When the aqueous cleavage of the Si-C bond of Si(OH)3-CH2SiH3 (a cluster model of SiC or SiCO) by acid hydrolysis with H3O⁺ (3 further explicit waters, etchant at 1 mol/L, dissociative path) is calculated with ωB97M-V/SMD//B3LYP-D4 (remark: this method missed its lab check; no saddle was found, so a constrained structure stands in for it; probably too high, as the hydronium must stay beside the bond), the electronic energy of the fourth transition state relative to the separated reactants (Si-O forms) is 71.1 kJ/mol.